Relaxed structures from a DFT study of the reaction O-BMe2* + NH3 → O-BMe(NH2)* + CH4 (co-reactant's ligand exchange; following O-H* + BMe3 → O-BMe2* + CH4; the grafted B is bonded to one O of the surface) on α-cristobalite SiO2(101) with 4.9 single silanols per nm²

They can include metastable forms, forms that only their symmetry keeps from distorting, and reference structures, such as a clean host or a free molecule. Many lattices were held, and may come from another functional. Learned potentials proposed many of the starting structures, and made any amorphous part.

A slab (1 B, 1 C, 20 H, 1 N, 64 O and 32 Si atoms), relaxed in r2SCAN+rVV10 with the first 40 atoms held:
119
Lattice="12.8567 0 0 -2.0524 12.6918 0 0 0 25" pbc="T T F"
H 7.08 2.814 6
H 3.353 5.987 6
H -0.375 9.16 6
H 8.755 12.333 6
H 1.73 0.184 6.474
H 10.859 3.357 6.474
H 7.132 6.53 6.474
H 3.405 9.703 6.474
O 5.86 1.102 7.332
O 2.133 4.275 7.332
O 11.262 7.448 7.332
O 7.535 10.621 7.332
Si 6.589 2.542 7.355
Si 2.862 5.715 7.355
Si -0.866 8.888 7.355
Si 8.264 12.061 7.355
Si 2.254 0.295 7.843
O 9.267 0.518 7.774
Si 11.383 3.467 7.843
O 5.539 3.691 7.774
Si 7.656 6.64 7.843
O 1.812 6.864 7.774
Si 3.929 9.813 7.843
O 10.941 10.037 7.774
O 0 2.816 7.898
O 9.129 5.989 7.898
O 5.402 9.162 7.898
O 1.675 12.335 7.898
Si 5.232 0.017 8.345
O 2.383 1.84 8.29
Si 1.505 3.19 8.345
O 11.512 5.013 8.29
Si 10.634 6.363 8.345
O 7.785 8.186 8.29
Si 6.907 9.536 8.345
O 4.058 11.358 8.29
O 7.806 2.577 8.414
O 4.078 5.75 8.414
O 0.351 8.923 8.414
O 9.481 12.096 8.414
Si 9.11 1.722 8.85
O 10.409 2.679 8.863
Si 5.379 4.892 8.853
O 6.68 5.849 8.865
Si 1.648 8.065 8.85
O 2.954 9.018 8.869
Si 10.777 11.238 8.851
O -0.772 12.188 8.867
O 5.255 0.618 9.847
O 1.54 3.841 9.817
O 10.678 7.015 9.817
O 6.905 10.164 9.834
O 8.944 1.152 10.349
O 5.192 4.309 10.349
O 1.427 7.489 10.344
O 10.54 10.665 10.341
O 0.153 2.107 11.212
O 9.201 5.342 11.189
Si 9.998 6.751 11.249
Si 4.623 0.368 11.311
Si 0.884 3.552 11.255
O 5.472 8.523 11.299
Si 6.269 9.938 11.3
O 1.776 11.644 11.3
O -0.172 4.724 11.601
O 8.982 7.953 11.59
O 3.601 1.576 11.651
O 5.275 11.154 11.668
Si 9.442 1.384 11.874
Si 5.685 4.517 11.88
Si 1.918 7.644 11.876
Si 11.059 10.831 11.865
O -0.329 10.175 12.002
O 10.91 0.761 12.12
O 7.161 3.911 12.113
O 3.395 7.027 12.064
O 9.571 2.954 12.238
Si 8.704 4.311 12.344
O 5.791 6.083 12.257
O 2.037 9.199 12.321
O -1.643 12.386 12.278
Si 12.465 1.095 12.365
O 2.053 3.6 12.372
O 11.154 6.738 12.381
Si 4.923 7.44 12.375
O 7.452 9.934 12.401
Si 1.187 10.576 12.365
O 5.769 0.379 12.451
Si -0.398 5.853 12.742
O 8.382 0.642 12.825
Si 3.366 2.739 12.756
O 4.647 3.722 12.836
O 0.885 6.838 12.828
Si 8.76 9.056 12.759
O 10.037 10.049 12.843
Si 5.098 12.29 12.825
O -0.151 1.806 13.814
O 8.919 5.025 13.797
O 1.28 11.247 13.836
O 4.991 8.062 13.877
H 0.763 1.782 14.14
O 2.973 2.089 14.199
H 9.819 4.973 14.152
O -0.752 5.132 14.159
H 8.682 7.379 14.237
H 5.862 8.311 14.212
O 8.445 8.313 14.169
H -0.423 4.234 14.288
O 5.047 11.682 14.312
H 3.482 1.337 14.518
H 3.036 9.29 14.507
H 4.324 11.082 14.579
B 1.894 11.033 15.054
N 2.85 10.002 15.201
H 3.22 9.765 16.107
H 4.312 0.217 16.151
C 1.594 12.037 16.224
H 0.566 12.407 16.192
H 1.775 11.616 17.216

A slab (1 B, 1 C, 20 H, 1 N, 64 O and 32 Si atoms), relaxed in r2SCAN+rVV10 with the first 40 atoms held:
119
Lattice="12.8567 0 0 -2.0524 12.6918 0 0 0 25" pbc="T T F"
H 7.08 2.814 6
H 3.353 5.987 6
H -0.375 9.16 6
H 8.755 12.333 6
H 1.73 0.184 6.474
H 10.859 3.357 6.474
H 7.132 6.53 6.474
H 3.405 9.703 6.474
O 5.86 1.102 7.332
O 2.133 4.275 7.332
O 11.262 7.448 7.332
O 7.535 10.621 7.332
Si 6.589 2.542 7.355
Si 2.862 5.715 7.355
Si -0.866 8.888 7.355
Si 8.264 12.061 7.355
Si 2.254 0.295 7.843
O 9.267 0.518 7.774
Si 11.383 3.467 7.843
O 5.539 3.691 7.774
Si 7.656 6.64 7.843
O 1.812 6.864 7.774
Si 3.929 9.813 7.843
O 10.941 10.037 7.774
O 0 2.816 7.898
O 9.129 5.989 7.898
O 5.402 9.162 7.898
O 1.675 12.335 7.898
Si 5.232 0.017 8.345
O 2.383 1.84 8.29
Si 1.505 3.19 8.345
O 11.512 5.013 8.29
Si 10.634 6.363 8.345
O 7.785 8.186 8.29
Si 6.907 9.536 8.345
O 4.058 11.358 8.29
O 7.806 2.577 8.414
O 4.078 5.75 8.414
O 0.351 8.923 8.414
O 9.481 12.096 8.414
Si 9.109 1.722 8.85
O 10.409 2.679 8.863
Si 5.379 4.892 8.852
O 6.68 5.849 8.866
Si 1.648 8.065 8.85
O 2.954 9.018 8.869
Si 10.777 11.238 8.851
O -0.772 12.188 8.868
O 5.257 0.618 9.847
O 1.539 3.839 9.819
O 10.676 7.017 9.815
O 6.903 10.166 9.833
O 8.943 1.153 10.349
O 5.194 4.309 10.349
O 1.428 7.489 10.345
O 10.541 10.666 10.343
O 0.157 2.104 11.218
O 9.209 5.337 11.189
Si 9.998 6.75 11.248
Si 4.625 0.371 11.31
Si 0.887 3.549 11.259
O 5.473 8.524 11.298
Si 6.268 9.939 11.299
O 1.778 11.647 11.304
O 3.604 1.582 11.645
O -0.171 4.72 11.606
O 8.977 7.947 11.591
O 5.273 11.154 11.67
Si 9.442 1.382 11.874
Si 5.689 4.517 11.879
Si 1.92 7.643 11.877
Si 11.06 10.828 11.867
O -0.327 10.175 12.004
O 10.91 0.756 12.116
O 7.165 3.911 12.112
O 3.397 7.028 12.067
O 9.573 2.951 12.241
Si 8.709 4.308 12.344
O 5.795 6.084 12.255
O 2.039 9.199 12.321
O -1.645 12.383 12.286
O 5.771 0.385 12.45
Si 12.463 1.091 12.369
O 2.055 3.598 12.377
O 11.159 6.743 12.376
Si 4.926 7.44 12.374
O 7.454 9.937 12.398
Si 1.19 10.578 12.367
Si -0.398 5.855 12.741
O 8.384 0.639 12.827
Si 3.372 2.739 12.756
O 4.652 3.724 12.836
O 0.889 6.835 12.83
Si 8.758 9.054 12.757
O 10.04 10.04 12.843
Si 5.097 12.291 12.826
O -0.16 1.804 13.819
O 8.924 5.025 13.796
O 1.284 11.246 13.839
O 5 8.059 13.877
H 9.826 4.976 14.148
H 0.75 1.772 14.152
O 2.988 2.08 14.198
O -0.764 5.14 14.159
H 8.677 7.381 14.239
H 5.874 8.306 14.208
O 8.435 8.313 14.167
H -0.433 4.242 14.294
O 5.042 11.685 14.312
H 3.503 1.327 14.504
H 3.048 9.29 14.486
H 4.321 11.083 14.581
B 1.886 11.009 15.061
N 2.853 9.986 15.192
H 3.215 9.731 16.097
H 4.217 0.193 16.187
H 0.505 12.289 16.236
C 1.552 11.975 16.252
H 1.768 11.544 17.232

A slab (1 B, 1 C, 20 H, 1 N, 64 O and 32 Si atoms), relaxed in r2SCAN+rVV10 with the first 40 atoms held:
119
Lattice="12.8567 0 0 -2.0524 12.6918 0 0 0 25" pbc="T T F"
H 7.08 2.814 6
H 3.353 5.987 6
H -0.375 9.16 6
H 8.755 12.333 6
H 1.73 0.184 6.474
H 10.859 3.357 6.474
H 7.132 6.53 6.474
H 3.405 9.703 6.474
O 5.86 1.102 7.332
O 2.133 4.275 7.332
O 11.262 7.448 7.332
O 7.535 10.621 7.332
Si 6.589 2.542 7.355
Si 2.862 5.715 7.355
Si -0.866 8.888 7.355
Si 8.264 12.061 7.355
Si 2.254 0.294 7.843
O 9.266 0.518 7.774
Si 11.383 3.467 7.843
O 5.539 3.691 7.774
Si 7.656 6.64 7.843
O 1.812 6.864 7.774
Si 3.929 9.813 7.843
O 10.942 10.037 7.774
O 0 2.816 7.898
O 9.129 5.989 7.898
O 5.402 9.162 7.898
O 1.675 12.335 7.898
Si 5.232 0.017 8.345
O 2.383 1.84 8.29
Si 1.505 3.19 8.345
O 11.512 5.013 8.29
Si 10.634 6.363 8.345
O 7.785 8.186 8.29
Si 6.907 9.536 8.345
O 4.058 11.358 8.29
O 7.806 2.577 8.414
O 4.078 5.75 8.414
O 0.351 8.923 8.414
O 9.48 12.096 8.414
Si 9.109 1.72 8.853
O 10.409 2.677 8.866
Si 5.379 4.893 8.855
O 6.681 5.849 8.865
Si 1.65 8.064 8.852
O 2.953 9.021 8.867
Si 10.777 11.238 8.851
O -0.773 12.19 8.868
O 5.234 0.638 9.839
O 1.531 3.839 9.819
O 10.67 7.013 9.819
O 6.921 10.183 9.823
O 1.452 7.466 10.34
O 10.547 10.66 10.342
O 8.939 1.149 10.355
O 5.194 4.328 10.359
O 0.12 2.139 11.234
O 9.207 5.339 11.21
O 5.468 8.513 11.227
Si 4.594 0.405 11.303
Si 0.871 3.576 11.261
Si 9.992 6.756 11.253
Si 6.258 9.928 11.268
O 1.73 11.692 11.29
O -0.174 4.762 11.598
O 8.97 7.958 11.586
O 5.244 11.13 11.631
O 3.592 1.621 11.668
Si 9.419 1.371 11.888
Si 5.676 4.543 11.892
Si 1.93 7.671 11.874
Si 11.049 10.84 11.869
O 10.892 0.763 12.148
O 7.149 3.931 12.135
O 3.406 7.068 12.114
O -0.342 10.194 12.05
O 2.042 9.237 12.242
O 9.534 2.938 12.262
O 5.796 6.109 12.274
O -1.66 12.401 12.266
O 5.771 0.414 12.414
Si 12.448 1.109 12.378
O 2.035 3.627 12.379
Si 8.696 4.313 12.364
O 11.147 6.767 12.387
Si 4.943 7.477 12.367
O 7.424 9.936 12.389
Si 1.19 10.599 12.361
Si -0.394 5.893 12.739
Si 8.738 9.067 12.746
O 8.36 0.599 12.829
Si 3.352 2.776 12.786
O 4.632 3.764 12.849
O 0.885 6.88 12.826
O 10.01 10.065 12.84
Si 5.058 12.268 12.774
O -0.154 1.788 13.838
O 8.927 5.023 13.816
O 5.127 8.186 13.825
O 1.436 11.193 13.826
H 0.77 1.806 14.137
O 2.958 2.148 14.226
H 9.835 4.977 14.154
O -0.753 5.181 14.161
H 6.031 8.195 14.173
O 8.398 8.325 14.155
O 4.879 11.596 14.243
H -0.356 4.321 14.34
H 8.701 7.414 14.257
H 4.771 10.637 14.272
H 3.513 1.467 14.667
H -1.108 12.009 14.902
B 1.087 11.799 15.005
H 3.06 12.495 15.28
C -0.35 11.648 15.606
N 2.101 12.604 15.593
H -0.581 10.59 15.77
H 4.074 0.23 16.546
H -0.497 12.175 16.552

A slab (1 B, 1 C, 20 H, 1 N, 64 O and 32 Si atoms), relaxed in r2SCAN+rVV10 with the first 40 atoms held:
119
Lattice="12.8567 0 0 -2.0524 12.6918 0 0 0 25" pbc="T T F"
H 7.08 2.814 6
H 3.353 5.987 6
H -0.375 9.16 6
H 8.755 12.333 6
H 1.73 0.184 6.474
H 10.859 3.357 6.474
H 7.132 6.53 6.474
H 3.405 9.703 6.474
O 5.86 1.102 7.332
O 2.133 4.275 7.332
O 11.262 7.448 7.332
O 7.535 10.621 7.332
Si 6.589 2.542 7.355
Si 2.862 5.715 7.355
Si -0.866 8.888 7.355
Si 8.264 12.061 7.355
Si 2.254 0.294 7.843
O 9.266 0.518 7.774
Si 11.383 3.467 7.843
O 5.539 3.691 7.774
Si 7.656 6.64 7.843
O 1.812 6.864 7.774
Si 3.929 9.813 7.843
O 10.942 10.037 7.774
O 0 2.816 7.898
O 9.129 5.989 7.898
O 5.402 9.162 7.898
O 1.675 12.335 7.898
Si 5.232 0.017 8.345
O 2.383 1.84 8.29
Si 1.505 3.19 8.345
O 11.512 5.013 8.29
Si 10.634 6.363 8.345
O 7.785 8.186 8.29
Si 6.907 9.536 8.345
O 4.058 11.358 8.29
O 7.806 2.577 8.414
O 4.078 5.75 8.414
O 0.351 8.923 8.414
O 9.48 12.096 8.414
Si 9.106 1.721 8.846
Si 10.776 11.237 8.848
O 10.411 2.673 8.866
Si 5.38 4.892 8.852
O 6.681 5.85 8.865
Si 1.65 8.065 8.851
O 2.954 9.019 8.868
O -0.776 12.191 8.87
O 5.253 0.649 9.833
O 1.534 3.81 9.836
O 10.688 7.021 9.814
O 6.917 10.165 9.833
O 8.911 1.146 10.339
O 5.207 4.304 10.348
O 1.446 7.477 10.342
O 10.537 10.653 10.335
O 9.277 5.307 11.191
Si 4.62 0.395 11.297
O 0.162 2.137 11.328
Si 0.923 3.568 11.303
Si 10.027 6.74 11.251
O 5.509 8.525 11.318
Si 6.3 9.938 11.308
O 1.775 11.673 11.252
O -0.111 4.759 11.649
O 8.983 7.916 11.604
O 3.603 1.603 11.657
O 5.316 11.156 11.682
Si 11.08 10.802 11.85
Si 9.435 1.349 11.854
Si 5.732 4.52 11.867
Si 1.969 7.673 11.863
O 10.897 0.68 12.041
O 3.433 7.028 12.049
O -0.3 10.168 11.963
O 7.21 3.905 12.081
O 9.606 2.911 12.24
O 5.837 6.085 12.237
O 2.092 9.237 12.247
Si 8.753 4.279 12.335
Si 1.216 10.59 12.322
O -1.647 12.359 12.278
O 5.788 0.41 12.413
Si 12.433 1.047 12.362
O 2.1 3.606 12.411
O 11.186 6.761 12.38
Si 4.959 7.436 12.388
O 7.496 9.937 12.399
O 8.395 0.621 12.839
Si 3.432 2.756 12.785
O 4.715 3.728 12.843
Si -0.347 5.916 12.759
O 0.929 6.902 12.839
Si 8.786 9.035 12.761
O 10.078 10.01 12.84
Si 5.083 12.291 12.819
O -0.212 1.714 13.848
O 8.96 4.985 13.795
O 1.317 11.277 13.775
O 5.022 8.012 13.899
H 9.866 4.965 14.138
O -0.713 5.246 14.202
H 8.667 7.369 14.245
O 8.482 8.315 14.185
H 5.861 8.354 14.23
O 3.239 2.117 14.272
O 4.929 11.632 14.279
H 2.354 1.766 14.426
H -0.174 4.501 14.487
H 12.228 1.25 14.581
H 4.135 11.862 14.8
H 2.92 9.098 15.041
B 1.901 11.032 15.004
H 4.256 0.418 15.316
H 1.202 8.956 15.368
C 2.081 9.58 15.559
N 2.398 12.179 15.67
H 2.303 9.546 16.629
H 2.686 12.154 16.634
